Q: What does PBEsol give for K2AgAuS2 (P-6m2) (P-6m2 order with 50% unlike pairs)?
A: The energy of formation is -0.65 eV/atom.

Task: estimate the PBEsol result for Ti3SnC (Pm-3m).
Answer: energy of formation -0.68 eV/atom

Task: estimate the LDA result for Au6InLa2 (Fm-3m) (remark: doubtful: it includes the strain energy of another functional's geometry).
Answer: energy of formation -0.51 eV/atom

Task: estimate the LDA result for cesium metaarsenite (P3121).
Answer: energy of formation -1.62 eV/atom

Task: estimate the PBEsol result for N5Ta4 (I4/m).
Answer: energy of formation -1.25 eV/atom

Task: estimate the MS-PBEl result for TaMoSi2C4 (P3m1) (remark: doubtful: it includes the strain energy of another functional's geometry).
Answer: energy of formation 0.17 eV/atom

Q: What does optB86b-vdW give for MgCdCl2 (R-3m)?
A: The energy of formation is -1.41 eV/atom.

Q: What does MACE-MPA-0 (machine-learned potential) give for Al2Au2Sr (P4/nmm)?
A: The energy of formation is -0.65 eV/atom.